Simulation summary

| Formula | System | Functional | Remark | Result |
|---|---|---|---|---|
| silicon (100)-(2×1) with a single hydrogen on each dimer atom | etch step H2O2(g) → H2O (near the surface, with no covalent bond to it) + O (on its neighbour Si and a further Si), with the surface's Si-Si parted (the first reaction of H2O2 near the Si-Si back bond of (*Si)2(*SiH)SiH), surface unit cell of 1.18 nm² | HSE06-D3(BJ)//r2SCAN+rVV10 with a ωB97M-V cluster correction | not checked against measurements | E_ads of the reactant prior to reaction (more negative = stronger binding) -0.27 eV; reaction energy referenced to the separated reactants -5.07 eV |
| low-cristobalite SiO2(101) with 4.9 single silanol groups per square nanometre | reaction Sn-O-H* + Hf(NMe2)4 → Sn-O-Hf(NMe2)3* + HNMe2 (next cycle's ligand exchange; following O-H* + SnCl4 → O-SnCl3* + HCl and then O-SnCl3* + H2O → O-SnCl2(OH)* + HCl and then O-SnCl2(OH)* + H2O → O-SnCl(OH)2* + HCl and then O-SnCl(OH)2* + H2O → O-Sn(OH)3* + HCl; the grafted Sn is bonded to one O and one OH of the surface), surface cell area 1.63 nm² | HSE06-D3(BJ)//r2SCAN+rVV10 | not checked against measurements | adsorption energy before reaction, E(adsorbed) − E(separated) -2.40 eV |
| otherwise hydrogen-covered (000-1) face of 4H-SiC with bilayer steps | reaction SiH3CH3(g) → SiH2CH3* + H* (dissociative adsorption; SiH2CH3 goes to the C atom and H to the Si atom) at an atom of a step's edge and a top atom bonded to it (bare Si and bare C), surface cell area 2.62 nm² | HSE06-D3(BJ)//r2SCAN+rVV10 | not checked against measurements | adsorption energy before reaction, E(adsorbed) − E(separated) -0.65 eV; energy of reaction, from isolated reactants to product -3.36 eV |
| bare β-Si3N4(10-10) | etch step PF3(g) → F (on 1 Si) + PF2 (on 1 N), with the surface's N-Si and N-Si parted (PF3 breaking its P-F bond), 1.32 nm² cell | rev-vdW-DF2//r2SCAN+rVV10 | not checked against measurements | E_ads = E(surface + reactant) − E(surface) − E(reactant) -0.67 eV; ΔE_rxn from isolated reactants to product -3.94 eV |
| fluorine-passivated Si0.5Ge0.5(100)-2×1 surface with a single F bonded to every dimer atom | etch step (*Ge)(*Si)SiF2 + HF(g) → (*Ge)SiF3 + *SiH (HF breaking the Si-Si back bond; once the site has reacted with 1 F2), at the Si that starts bonded to F at 1.59, F at 1.59, Si at 2.34 and Ge at 2.38 Å, whose 2.34 Å bond breaks, 1.22 nm² cell | HSE06-D3(BJ)//r2SCAN+rVV10 with a ωB97M-V cluster correction | not checked against measurements; one random arrangement of the alloy | E_ads = E(surface + reactant) − E(surface) − E(reactant) -0.42 eV; ΔE_rxn from isolated reactants to product -1.30 eV |
| clean Al0.25Ga0.75N(10-10) | reaction NH3(g) → NH2* + H* (dissociative adsorption; NH2 goes to the Ga atom and H to the N atom) at two bonded surface atoms (bare Ga and bare N), 1.29 nm² cell | ωB97M-V//r2SCAN+rVV10 | not checked against measurements; one random arrangement of the alloy; the adsorbed state is at another site | adsorption energy before reaction, E(adsorbed) − E(separated) -1.94 eV |
| bare GaN(10-10) | etch step COF2(g) → COF (on 1 Ga and 1 N) + F (on 1 Ga) (COF2 breaking its C-F bond), 0.99 nm² cell | RPBE//r2SCAN+rVV10 | not checked against measurements; the path starts from an adduct | E_ads = E(surface + reactant) − E(surface) − E(reactant) -1.11 eV |
| bare Ge(111)-(2×2) surface with adatoms | reaction SiH4(g) → SiH3* + H* (dissociative adsorption; SiH3 goes to the Ge rest atom and H to the Ge adatom) at an adatom and the nearest rest atom (bare Ge and bare Ge), surface cell area 1.66 nm² | rev-vdW-DF2//r2SCAN+rVV10 | not checked against measurements | adsorption energy before reaction, E(adsorbed) − E(separated) -0.24 eV; energy of reaction, from isolated reactants to product -0.55 eV |
| hydroxylated α-Al2O3 substrate, (0001) face, bridging OH site density 15.3 nm⁻² | reaction O-H* + MoOCl4 → O-MoOCl3* + HCl (first ligand exchange), surface cell area 1.37 nm² | RPBE//r2SCAN+rVV10 | not checked against measurements | adsorption energy before reaction, E(adsorbed) − E(separated) 0.53 eV; net reaction energy including product desorption, from separated reactants to separated products 0.40 eV; energy of the separated products relative to the separated reactants, at the best site found 0.53 eV; reaction energy from separated reactants to adsorbed products, before desorption 0.39 eV; desorption energy of the gaseous product 0.02 eV |